formula	space group	system	functional	remark	integrated spin magnetization in the atom's Voronoi volume [electrons]
4H-SiC	P63mc	N on C's site next to S on C's site, 4H polytype, charge 0, spin 1/2, on the hexagonal site of C and the quasi-cubic site of C, about Cs symmetry, nucleus: Si with 4 C at 1.88 to 1.90 Å, 2.75 Å from the atom with the most spin	PBEsol on HSE06 geometries	probably depends on the cell's size	0.050